{"compound": "Tl2RbKO2", "space_group": "No. 8", "method": "r2SCAN+D3(BJ)", "lowest optical phonon at the zone centre (negative if imaginary) [cm⁻¹]": 52.51, "mean electronic relative permittivity": 4.613, "long-wavelength refractive index (mean over directions)": 2.148}
{"compound": "TaPt", "space_group": "P4/mmm", "method": "HSE06", "lowest optical phonon at the zone centre (negative if imaginary) [cm⁻¹]": 117.9}
{"compound": "SnIn2Te5", "space_group": "No. 1", "method": "r2SCAN", "lowest optical phonon at the zone centre (negative if imaginary) [cm⁻¹]": 30.22}
{"compound": "ThSi2-type YSi2", "space_group": "I41/amd", "method": "PET-OMat-S (machine-learned potential)", "lowest optical phonon at the zone centre (negative if imaginary) [cm⁻¹]": 95.70}